{"formula": "Co6BSnPb", "sg": "P4/nmm", "xc": "DFT (r2SCAN)", "net magnetic moment μ [μB per atom]": 0.8}